First-principles data

PdAu2In3 in R3m, at 8 GPa / SCAN / density of states within about 0.2 eV of the Fermi energy 0.349 states/eV per atom
Sb$_3$AlB$_2$P$_6$ in P31m / PW91 / density of states within about 0.4 eV of the Fermi energy 0.218 states/eV per atom
Si$_2$COS in Cc, -2.4% uniaxial strain along [010], other dimensions held / PBE0@PBE / calculated band-gap energy 4.5 eV
TaNb$_2$N$_3$ in Cmcm, Cmcm order with 56% unlike pairs / DFT-PBE / V/N 11 Å3/atom